First-principles data

trigonal K₃TlTe₂O₆ (space group #147); HSE06 hybrid DFT; formation energy: -1.31 eV per atom
orthorhombic AlZrHf₂N (space group #63); r2SCAN meta-GGA; formation energy: -1.08 eV per atom
monoclinic NbSc₅N₆ (space group #12); r2SCAN meta-GGA; formation energy: -2.05 eV per atom
cubic TlHo₃N (space group #221); r2SCAN meta-GGA; formation energy: -1.13 eV per atom
monoclinic GaAuMg₂ (space group #11); r2SCAN meta-GGA; formation energy: -0.40 eV per atom
monoclinic YCBr (space group #12); r2SCAN+rVV10; formation energy: -1.31 eV per atom
orthorhombic Ru₂Mg₃O₇ (space group #36); r2SCAN meta-GGA; formation energy: -2.00 eV per atom
triclinic Sn₈RhGe₁₅O₄₈ (space group #1); r2SCAN meta-GGA; formation energy: -1.68 eV per atom
BiZn2VO6 (space group P-1); HSEsol; formation energy: -1.84 eV per atom
tetragonal AlIn₃P₄ (space group #115); r2SCAN meta-GGA; formation energy: -0.46 eV per atom
monoclinic TlKCO₃ (space group #15); r2SCAN+rVV10; formation energy: -1.59 eV per atom
trigonal Ga₄In₂O₉ (space group #165); DFT (PBEsol); formation energy: -1.80 eV per atom
Rb3(SH)S (space group P21/c); r2SCAN+rVV10; formation energy: -1.04 eV per atom
rhombohedral RuMg₃O₆ (space group #146); r2SCAN meta-GGA; formation energy: -2.12 eV per atom
L12 Rh₃Ta; r2SCAN meta-GGA; formation energy: -0.65 eV per atom
orthorhombic cesium triborate (space group #19); r2SCAN meta-GGA; formation energy: -2.59 eV per atom
tetragonal Sn₁₆Zn₈Cd₇WSb₃₂ (space group #81); r2SCAN+rVV10; formation energy: -0.01 eV per atom
CsPbIBr2 (space group Pnma); r2SCAN meta-GGA; formation energy: -1.39 eV per atom
trigonal Ta₃SI₄Cl₃ (space group #156); HSE06+D3; formation energy: -0.99 eV per atom
tetragonal CdMgSi₂As₄ (space group #82); HSEsol; formation energy: -0.30 eV per atom
cubic Ti₈CdPb₇O₂₄ (space group #221); HSE06 hybrid DFT; formation energy: -2.31 eV per atom
rhombohedral Pb₃As₂ (space group #166); r2SCAN+rVV10; formation energy: -0.10 eV per atom
monoclinic Rh₄GeAs₃ (space group #6); r2SCAN meta-GGA; formation energy: -0.57 eV per atom
cubic Zn₂CuRu (space group #225); r2SCAN meta-GGA; formation energy: -0.05 eV per atom
LaAgSb2 (space group P4/nmm); r2SCAN+rVV10; formation energy: -0.86 eV per atom
orthorhombic CoNb₅ (space group #65); r2SCAN meta-GGA; formation energy: 0.04 eV per atom
tetragonal Zn₅SeS₄ (space group #119); HSE06+D3; formation energy: -0.93 eV per atom
monoclinic SnBe₈Si₈Sb₁₅ (space group #5); DFT (PBEsol); formation energy: 0.11 eV per atom
rhombohedral Ti₃HfC₄ (space group #166); r2SCAN meta-GGA; formation energy: -0.97 eV per atom
monoclinic Zr₂PdAgF₁₁ (space group #12); r2SCAN meta-GGA; formation energy: -3.13 eV per atom
V5Ge (space group Cmmm); DFT (PBEsol); formation energy: -0.21 eV per atom
Nb2Cu3Sb4 (space group P63/mmc); r2SCAN meta-GGA; formation energy: -0.05 eV per atom